First-principles data

At the r2SCAN level, Ru6ZnGa5 (Cmmm) shows an EFG Vzz (Zn) of 0.04 ×10²¹ V/m², a ηQ(Zn) of 0.93, an absolute value of eQV_zz/h at the zinc nucleus of 0.123 MHz and a highest NQR transition frequency for Zn of 0.033 MHz.
At the r2SCAN+rVV10 level, trigonal InSb₂Se₃ (P3̄m1, #164) shows an EFG Vzz (In) of 7.37 ×10²¹ V/m², a ηQ(In) of 0.00, an absolute value of eQV_zz/h at the indium nucleus of 138 MHz and a highest NQR transition frequency for In of 22.9 MHz.
According to r2SCAN+rVV10, RbKPdAs (Ama2) has an EFG Vzz (Rb) of -3.66 ×10²¹ V/m², a ηQ(Rb) of 0.45, an absolute value of eQV_zz/h at the rubidium nucleus of 11.8 MHz, a highest NQR transition frequency for Rb of 6.10 MHz, an EFG Vzz (K) of -1.43 ×10²¹ V/m² and a ηQ(K) of 0.18.
At the r2SCAN level, orthorhombic Ca₃Mg₉Pd₂ (Immm, #71) shows an EFG Vzz (Pd) of -5.75 ×10²¹ V/m², a ηQ(Pd) of 0.64, an absolute value of eQV_zz/h at the palladium nucleus of 91.7 MHz and a highest NQR transition frequency for Pd of 25.7 MHz.
According to r2SCAN, ZrPdSb (Pnma) has an EFG Vzz (Zr) of -4.44 ×10²¹ V/m², a ηQ(Zr) of 0.58, an absolute value of eQV_zz/h at the zirconium nucleus of 18.9 MHz, a highest NQR transition frequency for Zr of 5.35 MHz, an EFG Vzz (Pd) of -1.88 ×10²¹ V/m² and a ηQ(Pd) of 0.56.
At the r2SCAN level, monoclinic SrIrGa (C2/m, #12) shows an EFG Vzz (Sr) of 5.18 ×10²¹ V/m², a ηQ(Sr) of 0.82, an absolute value of eQV_zz/h at the strontium nucleus of 38.2 MHz, a highest NQR transition frequency for Sr of 6.01 MHz, an EFG Vzz (Ga) of 5.97 ×10²¹ V/m² and a ηQ(Ga) of 0.68.
At the r2SCAN level, orthorhombic YAgGa₂ (Pnma, #62) shows an EFG Vzz (Y) of 1.29 ×10²¹ V/m², a ηQ(Y) of 0.58, an EFG Vzz (Ag) of 1.23 ×10²¹ V/m² and a ηQ(Ag) of 0.16.
At the r2SCAN level, cubic CuCo₅Se₈ (F4̄3m, #216) shows an EFG Vzz (Cu) of 0.00 ×10²¹ V/m².
According to r2SCAN+rVV10, tetragonal Y₅InTe₄ (I4/m, #87) has an EFG Vzz (In) of 3.60 ×10²¹ V/m², a ηQ(In) of 0.00, an absolute value of eQV_zz/h at the indium nucleus of 67.3 MHz, a highest NQR transition frequency for In of 11.2 MHz, an EFG Vzz (Te) of 3.15 ×10²¹ V/m² and a ηQ(Te) of 0.40.
At the r2SCAN level, orthorhombic YCo₆Zn₆ (Immm, #71) shows an EFG Vzz (Y) of -3.04 ×10²¹ V/m² and a ηQ(Y) of 0.86.
At the r2SCAN level, Rb3NaAg2H6 (P-3m1) shows an EFG Vzz (H) of 0.62 ×10²¹ V/m², a ηQ(H) of 0.17, an absolute value of eQV_zz/h at the hydrogen nucleus of 0.043 MHz and a highest NQR transition frequency for H of 0.034 MHz.
According to r2SCAN, monoclinic SrFe₂Ge₂ (C2/m, #12) has an EFG Vzz (Ge) of 9.87 ×10²¹ V/m², a ηQ(Ge) of 0.02, an absolute value of eQV_zz/h at the germanium nucleus of 46.8 MHz and a highest NQR transition frequency for Ge of 7.80 MHz.